Computed values

amorphous HfO₂ with an initial OH coverage of 6.7 nm⁻², after substitution of 1.7 OH/nm² by F (1.20 nm² cell) was studied in HSE06//r²SCAN+rVV10 (remark: one patch of a glass that a learned potential made), where its shift of the vacuum level from the unmodified surface, relative to the potential deep in the slab equals 0.48 eV.
Within r²SCAN+rVV10, an originally bare a-InGaZnO₄ slab with 1.7 S atoms/nm² substituted on O sites (1.16 nm² cell) (remark: one patch of a glass that a learned potential made) is found to have a shift of the vacuum level from the unmodified surface, relative to the potential deep in the slab of 0.09 eV.
H-terminated Si(110) (one H per top Si atom) with 7.2 H per nm² replaced by Br (1.25 nm² cell) was studied in HSE06//r²SCAN+rVV10 (remark: a rebuilt layer, which a real surface needn't reach; r2SCAN+rVV10 missed its lab check on level shifts), where its shift of the vacuum level from the unmodified surface, relative to the potential deep in the slab equals 0.89 eV.
Within r²SCAN+rVV10, hydroxylated anatase TiO2(001), with 4.7 terminal OH per nm², after adsorbing 4.7 HCl per nm² (1.28 nm² cell) is found to have a shift of the vacuum level from the unmodified surface, relative to the potential deep in the slab of 0.59 eV.
Within RPBE//r²SCAN+rVV10, the surface obtained by adsorbing 10.1 HF per nm² on the bare (111) face of bixbyite-structured In₂O₃ (1.78 nm² cell) (remark: a rebuilt layer, which a real surface needn't reach) is found to have a shift of the vacuum level from the unmodified surface, relative to the potential deep in the slab of 0.57 eV.
Within RPBE//r²SCAN+rVV10, hydroxylated α-Al₂O₃(0001) with 15.3 bridging OH/nm², after adsorption of 4.4 HF/nm² (1.37 nm² cell) (remark: a rebuilt layer, which a real surface needn't reach) is found to have a shift of the vacuum level from the unmodified surface, relative to the potential deep in the slab of 1.28 eV.
Within r²SCAN+rVV10, initially bare rutile-phase SnO₂(110) with O replaced by Cl (2 Cl per O) at an areal density of 3.1 O nm⁻² (1.29 nm² cell) (remark: sensitive to the slab's thickness) is found to have a shift of the vacuum level from the unmodified surface, relative to the potential deep in the slab of 0.39 eV.
the F/NH-terminated β-Si₃N₄(0001) surface (6.0 F and 6.0 NH per nm²) after replacement of 2.7 N atoms per nm² with 3 F each (1.50 nm² cell) was studied in RPBE//r²SCAN+rVV10 (remark: a rebuilt layer, which a real surface needn't reach; this coverage is unstable against its neighbours, or a lower structure was missed), where its shift of the vacuum level from the unmodified surface, relative to the potential deep in the slab equals 0.73 eV.
hydroxylated β-Ga2O3(010), with 5.8 terminal OH and 5.8 bridging OH per nm², after adsorbing 0.7 HF per nm² (1.37 nm² cell) was studied in HSE06//r²SCAN+rVV10, where its shift of the vacuum level from the unmodified surface, relative to the potential deep in the slab equals 0.24 eV.
Within HSE06//r²SCAN+rVV10, initially bare InP(110), after adsorbing 10.9 F per nm² (1.47 nm² cell) (remark: a rebuilt layer, which a real surface needn't reach; r2SCAN+rVV10 missed its lab check on level shifts) is found to have a shift of the vacuum level from the unmodified surface, relative to the potential deep in the slab of 0.80 eV.
amorphous Ta₂O₅ with OH (rearranged, 6.3 HF adsorbed per nm²) (1.27 nm² cell) was studied in rev-vdW-DF2//r²SCAN+rVV10 (remark: a rebuilt layer, which a real surface needn't reach; one patch of a glass that a learned potential made), where its shift of the vacuum level from the unmodified surface, relative to the potential deep in the slab equals 1.07 eV.
Within r²SCAN+rVV10, AlN(10-10), with one NH2 on each top Al and one H on each top N, after replacing 1.1 NH2 per nm² by Cl (0.93 nm² cell) is found to have a shift of the vacuum level from the unmodified surface, relative to the potential deep in the slab of 0.45 eV.